First-principles data

MoFe2Al (Fm-3m) | r²SCAN (remark: not the ground state) | density of states within about 0.4 eV of the Fermi level 0.694 states/eV per atom | spin polarisation near the Fermi level 78.04 % | largest spin moment on one atom 0.611 μB
Y2AgNi3Ge4 (C222), Hf substituting for Y, 1 in 6 | HSE | density of states within about 0.4 eV of the Fermi level 0.311 states/eV per atom
Si8CGe7 (Cm), H_i^{0}, 32 atoms/cell | r²SCAN | density of states within about 0.4 eV of the Fermi level 0.093 states/eV per atom
Sc5PdGa4 (P4/mmm), V_Ga^{0} (8-fold site), 40 atoms/cell | r²SCAN+D3(BJ)-ATM | density of states within about 0.4 eV of the Fermi level 0.526 states/eV per atom
B2 YbZn (Pm-3m), Li substituting for Zn, 1 in 16 | LDA (remark: doubtful) | density of states within about 0.4 eV of the Fermi level 0.546 states/eV per atom
TiW2NbO8 (Pmmm), V_W^{0} (site 2 of 2), 36 atoms/cell | OFR2 | density of states within about 0.4 eV of the Fermi level 0.431 states/eV per atom
WMnRu2 (Fm-3m), Mo_W, 1 out of 8 | r²SCAN | density of states within about 0.4 eV of the Fermi level 0.369 states/eV per atom | spin polarisation near the Fermi level 31.77 % | net spin moment of the cell 37.75 μB | largest spin moment on one atom 3.840 μB
Si7C5 (Pm) | HSE | density of states within about 0.4 eV of the Fermi level 0.124 states/eV per atom